DFT results

| Crystal | Space group | System | Functional | Remark | Formation energy [eV per atom] |
|---|---|---|---|---|---|
| Zn3MgSi4N8 | P1 | - | DFT (PBE) | - | -0.88 |
| Ru4HfSrSi4 | C2/m | - | PET-MAD-S 1.6 (machine-learned potential) | - | -0.70 |
| MnHf2 | Fd-3m | - | DFT-LDA | doubtful: it includes the strain energy of another functional's geometry | -0.13 |
| CaH2O2 | P-3m1 | sheet, 1 layer | optB86b-vdW | doubtful: it includes the strain energy of another functional's geometry | -1.95 |
| PbGeF4 | P21 | - | rVV10 | - | -2.37 |
| L21 SnMgNi2 | - | - | SevenNet-0 (machine-learned potential) | - | -0.28 |
| ScAlN2 | C2/m | - | vdW-DF-cx | doubtful: it includes the strain energy of another functional's geometry | -1.67 |
| Sn3SiGe2N8 | Pm | - | MACE-MPA-0+D3(BJ) (machine-learned potential) | - | -0.15 |
| Mo2W2Nb | Fmmm | - | MACE-MPA-0 (machine-learned potential) | - | -0.04 |
| Ta2As3P | Cm | - | DFT (PBEsol) | - | -0.57 |
| Pd2SiGe | Pmc21 | - | DFT (PBEsol) | - | -0.56 |
| Al2PSb | Pm | - | DFT (r2SCAN) | - | -0.44 |
| Hg7S2Te5 | Cm | - | DFT (r2SCAN) | doubtful | -0.18 |
| Ga6Te2Se3S | - | freestanding sheet | DFT-LDA | doubtful: it includes the strain energy of another functional's geometry | -0.44 |
| ZrHf2Se3Te3 | Cm | freestanding sheet, 1-layer | PET-MAD-S 1.6 (machine-learned potential) | doubtful: it includes the strain energy of another functional's geometry | -1.27 |
| ZnLaCsTe3 | Cmcm | - | r2SCAN+SOC | doubtful: it includes the strain energy of another functional's geometry | -1.37 |
| Na4Sb4Se7S | R3m | - | PW91 | doubtful: it includes the strain energy of another functional's geometry | -0.69 |
| Sc2YLaO6 | Pmn21 | - | DFT-LDA | doubtful: it includes the strain energy of another functional's geometry | -3.89 |
| NiCoSi4 | Pmmn | - | MACE-MPA-0 (machine-learned potential) | - | -0.45 |
| Al3GaIn2Sb6 | Cm | - | DFT-LDA | doubtful: it includes the strain energy of another functional's geometry | -0.11 |
| GaAlIn2O6 | R3 | - | RPBE | doubtful: it includes the strain energy of another functional's geometry | -1.73 |
| Mg3CaCl8 | C2/m | - | PBE+D3 | doubtful: it includes the strain energy of another functional's geometry | -2.08 |
| NaK3Te2O8 | P-3m1 | - | MACE-MPA-0 (machine-learned potential) | - | -1.55 |
| KNaGa2Te4 | I422 | - | rev-vdW-DF2 | - | -0.63 |
| Sb4SeTe5 | C2/m | freestanding sheet, 1-layer | PBEsol+D3 | doubtful: it includes the strain energy of another functional's geometry | -0.05 |
| LuGe2NbO8 | I-4m2 | - | DFT (PBE) | - | -2.27 |
| Al2GaPSbAs | P1 | - | DFT (PBEsol) | - | -0.32 |
| CoMnCaP2 | I-4m2 | - | rev-vdW-DF2 | doubtful: it includes the strain energy of another functional's geometry | -0.90 |
| W2S3Te | Pmn21 | freestanding sheet, 1-layer | PBE+D3(BJ) | - | -0.59 |
| Hf4SeS7 | P3m1 | - | LAK | doubtful: it includes the strain energy of another functional's geometry | -1.79 |
| Al5P2As2Sb | Imm2 | - | LAK | doubtful: it includes the strain energy of another functional's geometry | -0.54 |
| SrBaC4N4S4 | C2 | - | PET-OMat-S (machine-learned potential) | - | -0.55 |